{"compound": "Si vacancy near the SiO₂/4H-SiC(11̄00) interface", "system": "1.9 Å past interface 1 into 4H-SiC, position bonded to 4 carbon atoms", "method": "TASK", "remark": "one site in one model; one charge is only metastable; the same calculation in HSE06 missed its lab check", "(-3/-4) charge transition level above the VBM of 4H-SiC [eV]": 3.33}